crystal & case & functional & remark & electron affinity [eV] \\
\hline
ScBiSb2Se2Te4 & atomically thin sheet, uniaxial strain of +3% parallel to the shortest primitive vector & SCAN & doubtful & 4.83 \\
zirconium diselenide (ZrSe2) & atomically thin sheet & r2SCAN meta-GGA & - & 5.11 \\
antimony(III) telluride (Sb2Te3) & atomically thin sheet, uniaxial strain of +4% in the sheet plane, transverse to the shortest primitive vector, no Poisson relaxation & GGA-PBE & - & 3.98 \\
InSbSe3 & atomically thin sheet, in the unit cell of BiSbSe3 & rev-vdW-DF2 & doubtful & 5.01 \\
tin(IV) selenide (SnSe2) & atomically thin sheet & GGA-PBEsol & - & 5.25 \\
MoS2 & sheet & DFT-LDA & - & 4.31 \\
Bi3AsSeSTe4 & sheet, on the lattice of Bi3SbSeSTe4 & PBE0@PBE & doubtful & 4.12 \\
PbSnO2 & sheet, -0.75% uniaxial strain along a shortest lattice vector & revPBE & doubtful & 3.03 \\
W2S3Se & sheet, -1% biaxial strain in its plane & GGA-PBE & doubtful & 3.89 \\
GeBi2Te4 & atomically thin sheet & GGA-PBEsol & doubtful & 4.32 \\
InSbSeTe2 & atomically thin sheet & r2SCAN meta-GGA & doubtful & 4.87 \\
HfPtS4 & sheet & WC & - & 5.20 \\
Bi2Sb2SeTe5 & atomically thin sheet & GGA-PBEsol & doubtful & 4.35 \\
CrMoO6 & atomically thin sheet, +1% equibiaxial in-plane strain & rSCAN & doubtful & 7.73 \\
LiBiCl4 & sheet & GGA-PBEsol & - & 4.57 \\
BiSbSeTe2 & sheet, +3.2% uniaxial strain in its plane, at right angles to a shortest lattice vector, other dimensions held & GGA-PBEsol & - & 4.91 \\